First-principles data

ordered Ga0.5Al0.5P(11-20) surface (R3m), 5.8 Å film by DFT (PBEsol) -> average nearest-neighbor distance 2.338 Å, vertical distance between the film's topmost and bottommost nuclei 4.261 Å, minimum nearest-neighbour distance 2.318 Å
Ga2TeSe (R3m), sheet, 3 layers by PBE+D3(BJ) -> average nearest-neighbor distance 2.513 Å, distance between the outermost atomic planes 21.12 Å, mean spacing of neighbouring layers 8.111 Å